Simulation summary

r²SCAN predicts that TaMoCN in Pmm2 (rich: C) has a surface energy γ of the lowest-energy face in its most stable termination at the carbon-rich limit of 3.15 J/m² and a C-rich-limit work function ϕ of the energetically favoured termination of the easiest-to-form face of 4.36 eV.
r²SCAN gives Ti3PtC2 in P63/mmc (rich: C) a surface energy γ of the lowest-energy face in its most stable termination at the carbon-rich limit of 1.57 J/m² and a C-rich-limit work function ϕ of the energetically favoured termination of the easiest-to-form face of 4.25 eV.
r²SCAN gives Re₃TcC₂ in P-3m1 a surface energy γ of the lowest-energy face in its most stable termination at the carbon-rich limit of 3.73 J/m².
r²SCAN gives TiTa2C2 in C2/c a surface energy γ of the lowest-energy face in its most stable termination at the carbon-rich limit of 2.09 J/m² and a C-rich-limit work function ϕ of the energetically favoured termination of the easiest-to-form face of 4.02 eV.
r²SCAN gives Re₄C₂N in P6₃/mmc (rich: C) a surface energy γ of the lowest-energy face in its most stable termination at the carbon-rich limit of 0.00 J/m² and a C-rich-limit work function ϕ of the energetically favoured termination of the easiest-to-form face of 7.36 eV.
r²SCAN predicts that W₉Au₃C₈ in P-6m2 (rich: C) has a surface energy γ of the lowest-energy face in its most stable termination at the carbon-rich limit of 0.78 J/m² and a C-rich-limit work function ϕ of the energetically favoured termination of the easiest-to-form face of 5.03 eV.
r²SCAN gives HfTi₂C in Cmmm a surface energy γ of the lowest-energy face in its most stable termination at the carbon-rich limit of 2.12 J/m² and a C-rich-limit work function ϕ of the energetically favoured termination of the easiest-to-form face of 4.23 eV.
r²SCAN predicts that Re4CN in P-6m2 (rich: C) has a surface energy γ of the lowest-energy face in its most stable termination at the carbon-rich limit of 1.46 J/m².
r²SCAN gives TaRe₂C₂ in P6₃/mmc (rich: C) a surface energy γ of the lowest-energy face in its most stable termination at the carbon-rich limit of 3.26 J/m² and a C-rich-limit work function ϕ of the energetically favoured termination of the easiest-to-form face of 4.91 eV.